Calculations on Ti(NMe2)4 adsorbed on bare C54-TiSi2(001) (coverage 0.64 per nm², intact) with r2SCAN+rVV10 (remark: partly dissociated, with a bond stretched by over 18%; the thin slab distorts; the surface is metastable, as it has a lower form) yield a shortest Ti(adsorbate)-Si(surface) bond length of 2.70 angstrom, a shortest N(adsorbate)-Ti(surface) bond length of 2.08 angstrom, a maximum change in Ti–N bond length upon adsorption of 0.412 angstrom and a maximum change in C–N bond length upon adsorption of 0.026 angstrom.
With rev-vdW-DF2, we obtain for Ti(cyclo[CCHCHCHCHCH]) adsorbed on Si-terminated TiSi(210) (axes b < c < a) a shortest adsorbate-to-substrate Ti–Si bond distance of 2.45 angstrom, a shortest adsorbate-surface Ti-Ti bond length of 2.86 angstrom, a shortest adsorbate-to-substrate C–Si bond distance of 1.93 angstrom, a shortest adsorbate-to-substrate C–Ti bond distance of 2.31 angstrom, a largest Ti-C bond length inside the adsorbate of 2.36 angstrom and a longest carbon-carbon bond length in the adsorbate of 1.46 angstrom.